The band of the rock of CH3 bonded to N (mixed with the antisymmetric N-C stretch of CH3 bonded to N; the 2nd highest in wavenumber of 3 such; 12 modes per cell) at the reacting site after the step Hf(NMe2)4 → Hf(NMe2)3* + NMe2* on Ru(0001) surface with a (2×2) overlayer of O in hcp hollows at 0.25 ML coverage (supercell cross-section 1.0 nm²) was studied in r2SCAN+rVV10 (remark: the product may have lower forms), where its contrib. of named motion to band equals 78 %.
The complex formed by a substitutional C atom and a substitutional In atom in diamond cubic Si (Fd-3m) (charge 0, spin 1/2, about Cs symmetry, nucleus: Si with 3 Si at 2.32 to 2.34 Å and 1 In at 2.61 Å, with the most spin, mean of 2 alike) was studied in PBEsol on HSE06 geometries (remark: the cell is far too small for this state; the isotropic part lacks core polarization), where its A_iso(²⁹Si) equals -9.61 MHz and its axial component b of the ²⁹Si hyperfine tensor (A∥ = a + 2b) equals -6.65 MHz.
the loss of one H atom from adsorbed Ir(CH2CHCH2)3 to the Ir(211) surface, leaving Ir(CH2CHCH2)2(CH2CCH2)* and H*, at an oxygen precoverage of 7.7 atoms per nm² (cell cross-section 1.82 nm^2) was studied in harmonic transition-state theory on r2SCAN+rVV10//rev-vdW-DF2 (remark: the same calculation in rev-vdW-DF2 missed its lab check on clean surfaces' barriers; may be too fast, as any rise to the separated fragments isn't counted), where its log10 k_fwd (s⁻¹) at 200 °C equals 9.5, its log10 k_fwd (s⁻¹) at 300 °C equals 9.9, its log10 k_fwd (s⁻¹) at 400 °C equals 10.2 and its log10(sr) at 300 °C, with sr the reactive sticking coefficient without blocking by the layer equals 0.0.
Within r2SCAN+rVV10, the reaction O-H* + Ti(NMe2)4 → O-Ti(NMe2)3* + HNMe2 (first ligand exchange) on GaN(0001), with OH on three in four of the top Ga atoms and H2O on the rest (1.05 nm² cell) (remark: not checked against measurements; other bonds change too; the polar slab has an unscreened field) is found to have a reaction energy ΔE, separated reactants → separated products of -2.59 eV and a reaction energy ΔE, separated reactants → adsorbed products (before desorption) of -1.55 eV.